r2SCAN run on PdCoNi2 (F-43m) finished: density of states within about 0.2 eV of the Fermi level = 0.817 states/eV per atom, mean Fermi velocity = 3.549 10⁵ m/s, spin polarisation near the Fermi level = -70.55 %, largest spin moment on one atom = 2.142 μB
r2SCAN+rVV10 run on Ta3NbC4 (Cmmm) finished: density of states within about 0.2 eV of the Fermi level = 0.312 states/eV per atom
SCAN run on NbTa3P4 (Pm, monoclinic), +2.4% strain applied along the [100] axis finished: density of states within about 0.2 eV of the Fermi level = 0.410 states/eV per atom
PBEsol run on TaNbN2 (Imm2), on the lattice of TaWN2 finished: density of states within about 0.2 eV of the Fermi level = 0.080 states/eV per atom
LDA run on NbPBr (P3m1, trigonal) finished: density of states within about 0.2 eV of the Fermi level = 0.895 states/eV per atom, mean Fermi velocity = 2.951 10⁵ m/s
PBEsol run on IrCo2Si6 (P-3m1, trigonal) finished: density of states within about 0.2 eV of the Fermi level = 0.311 states/eV per atom
LDA run on InGe (I-4m2, tetragonal) finished: density of states within about 0.2 eV of the Fermi level = 0.475 states/eV per atom, mean Fermi velocity = 10.72 10⁵ m/s
PBEsol run on CrMnSi2 (P21), +3% uniaxial strain along [010] finished: density of states within about 0.2 eV of the Fermi level = 0.880 states/eV per atom, spin polarisation near the Fermi level = 6.53 %, largest spin moment on one atom = 1.202 μB
r2SCAN run on LaNiAl3 (I4mm) finished: density of states within about 0.2 eV of the Fermi level = 0.511 states/eV per atom
WC run on B2 RhAl (Pm-3m, cubic), at 3 gigapascals finished: density of states within about 0.2 eV of the Fermi level = 0.262 states/eV per atom, mean Fermi velocity = 5.791 10⁵ m/s
PBEsol run on Li4Rh2HgPb (R3m, rhombohedral), cell parameters taken from Li4Rh2ZnPb finished: density of states within about 0.2 eV of the Fermi level = 0.330 states/eV per atom
PBE run on alpha-Ga finished: density of states within about 0.2 eV of the Fermi level = 0.217 states/eV per atom
PBE run on Pd2Zn (Cmcm, orthorhombic), at 8 gigapascals finished: density of states within about 0.2 eV of the Fermi level = 0.404 states/eV per atom
LDA run on Ti2GaAl (P4/mmm, tetragonal), +1.5% strain applied along the [110] axis finished: density of states within about 0.2 eV of the Fermi level = 0.829 states/eV per atom, mean Fermi velocity = 3.471 10⁵ m/s
AM05 run on PtNiAl3 (P3m1) finished: density of states within about 0.2 eV of the Fermi level = 0.209 states/eV per atom
vdW-DF-cx run on InGaTe2 (C2/m, monoclinic) finished: density of states within about 0.2 eV of the Fermi level = 0.447 states/eV per atom